Formula & Space group & Case & Method & Lowest zone-centre optic mode frequency (negative when imaginary) [cm⁻¹] \\
\hline
Ag₄CaP₂ & Cmmm & pressurized to 5 GPa & DFT (PBEsol) & 82.92 \\
CaF2-type CoSi₂ & - & [110], [001] shear strain component = +6.75% & r2SCAN meta-GGA & 320.1 \\